DFT results

crystal	symmetry	system	functional	remark	result
elementary step CHCCHCH₂CHC* + * → CCHCH₂CHC* + CH* on Pt(111)	-	-	optB88-vdW//rev-vdW-DF2	not checked against measurements	energy of reaction with all species adsorbed separately -0.75 eV
O_i close to the Si(001)–Al₂O₃ boundary	-	0.6 Å into the Si from interface 2, the lower (001) face of Si against Al2O3, bonded to 2 Si at charge 0, bonded to 2 Al at charge -2, Fermi level at the VBM of Si, against O2 molecules	HSE06 hybrid DFT	one site in one model; not converged with the cell's size; not checked against measurements	formation energy, charge state 0 -3.58 eV
hexafluoroacetylacetone (enol) adsorbed on fluorinated rutile TiO2(110), with 5.2 terminal F and 5.2 bridging F per nm²	-	0.87 intact molecules per nm²	HSE06-D3//r2SCAN+rVV10	not checked against measurements; depends on the slab's thickness; the surface is metastable, as it has a lower form	E_slab+ads − E_slab − E_ads,free -0.53 eV
monoclinic HfO₂	P2₁/c	Al_Hf–Ta_Hf pair, charge -1, spin 1/2, about C1 symmetry, nucleus: Hf with 7 O at 2.03 to 2.25 Å, 3.38 Å from the atom with the most spin	HSE06 hybrid DFT	hardly checked against measurements for such a metal; the isotropic part lacks core polarization	¹⁷⁷Hf principal hyperfine coupling constant (smallest in magnitude) 22.7 MHz; intermediate-magnitude principal value of the ¹⁷⁷Hf hyperfine tensor 23.8 MHz; ¹⁷⁷Hf A-tensor eigenvalue of largest magnitude 24.5 MHz
3C-SiC	F-43m	Ga on Si's site, net spin 1 μB at charge 0 and 0 μB at charge -1	DD-r2SCAN	such values missed their lab check	1D effective phonon energy ħΩ, charge 0, 0/-1 CCD 42 meV; lattice relaxation energy in charge state -1, starting from the relaxed structure of charge state 0 0.38 eV; Huang–Rhys factor on the q = -1 potential energy surface, starting from the q = 0 structure 5.9; 1D effective phonon energy ħΩ, charge -1, 0/-1 CCD 57 meV; PL FWHM (0 K, electron capture, initial charge 0) 0.41 eV
Al_i in amorphous Y₂Si₂O₇	-	charge state +3, averaged over cells	PBEsol on r2SCAN geometries	not checked against measurements; a learned potential made the glass; a lower path may be missing	Em for migration 10 Å away from the lowest-energy site 3.19 eV
wurtzite GaN	-	Mn_Ga–V_Ga pair, charge +2, spin 5/2, about Cs symmetry, nucleus: N with 3 Ga at 1.93 Å, 3.89 Å from the atom with the most spin, mean of 2 alike	HSE06 hybrid DFT	a state with opposed spins is lower; the ground state is unsure	atomic p spin population ρp (PAW sphere) 0.552 electrons
vapor-phase abstraction reaction of W(CH₃)₆ with oxygen atoms producing W(CH₂)(CH₃)₅ and OH	-	-	transition-state theory with Eckart tunneling on PBE0-D3(BJ)//ωB97X-D3(BJ) (ωB97X-V for some structures)	not checked against measurements	log10 of the bimolecular rate constant in cm³/(molecule·s) at 100 °C (high-pressure limit) -9.8; log10 of the bimolecular rate constant in cm³/(molecule·s) at 200 °C (high-pressure limit) -10.1; log10 of the bimolecular rate constant in cm³/(molecule·s) at 300 °C (high-pressure limit) -10.3; log10 of the bimolecular rate constant in cm³/(molecule·s) at 400 °C (high-pressure limit) -10.5
a bilayer of WSSe (S-W-Se from the bottom) on WSSe (Se-W-S from the bottom) sliding from AbA BcB to AbA CaC stacking	-	at -2% biaxial strain, sites lettered from the bottom, anions in capitals	r2SCAN+rVV10	this method missed its lab check	shear domain wall width (Frenkel-Kontorova model) 4.69 nm
amorphous In-Zn mixed oxide with a molar In-to-Zn ratio of 5:1	-	O atom (neighbours Zn at 2.03 Å (which has 4 O), In at 2.12 Å (5 O), In at 2.20 Å (6 O), In at 2.38 Å (5 O); 3.1 Å from the defect) at an O vacancy holding one H (charge +1; as H on metal; the missing O was bonded to 3 In; nearest metals In at 1.9 Å, In at 2.0 Å, In at 2.1 Å, In at 3.6 Å and In at 3.7 Å)	LAK on r2SCAN geometries	such values missed their lab check; a learned potential made the glass	¹⁷O quadrupole coupling C_Q (eQV_zz/h) 1.09 MHz; asymmetry parameter η of the electric field gradient tensor 0.45
Sc,P-codoped polar orthorhombic HfO₂ (Pca2₁) with 3.12% Sc and 3.12% P on the cation sites	-	relaxed lattice parameters and positions (zero stress), one Hf₃₀ScPO₆₄ SQS, no configurational averaging	HSE06 hybrid DFT	not checked against measurements	a 5.256 Å; b-axis lattice parameter 5.034 Å; cell parameter c 5.070 Å
HfZrO₄	Pc	Y_Hf–Hᵢ pair, polar orthorhombic phase, Hf and Zr in alternate (001) planes, charge -2, atom: Y with 7 O at 2.23 to 2.43 Å and 1 H at 2.38 Å, part of the defect	PBEsol ΔSCF on r2SCAN geometries	such values missed their lab check, which had only other elements	Y 3d core-level shift with respect to Y_Hf in the -1 charge state 0.08 eV